First-principles data

At the r2SCAN level, the (01-15) facet of rhombohedral Cu2TcI6 (#148) shows a surface energy σ of 0.06 J/m².
According to PBEsol, orthorhombic Y2AuS (#63) has a formation energy from the elements of -1.51 eV/atom.